4H-SiC (space group P63mc), vanadium (V, which isn't a vacancy) on Si's site next to interstitial C, 4H polytype, charge +1, spin 1, on the quasi-cubic site of Si, about C3v symmetry by DD-PBE0 on HSE06 geometries (remark: the ground state is unsure) -> N↑ − N↓ summed over all C atoms 0.90 electrons, N↑ − N↓ summed over all Si atoms 0.21 electrons, N↑ − N↓ summed over all V atoms 0.90 electrons
diamond (carbon), Mg_C–Si_C complex, q = +1, S = 1/2, approximate Cs symmetry by PBEsol on HSE06 geometries (remark: probably depends on the cell's size) -> N↑ − N↓ summed over all C atoms 0.97 electrons, N↑ − N↓ summed over all Mg atoms 0.02 electrons, N↑ − N↓ summed over all Si atoms 0.01 electrons
m-zirconia, C_O–Hf_Zr complex, +3 charge state, spin-1/2, at the O site with 3 Zr neighbors at an average distance of 2.09 Å, near-C1 symmetry by r2SCAN on HSE06 geometries -> N↑ − N↓ summed over all C atoms 0.52 electrons, N↑ − N↓ summed over all Hf atoms 0.05 electrons, N↑ − N↓ summed over all O atoms 0.29 electrons, N↑ − N↓ summed over all Zr atoms 0.15 electrons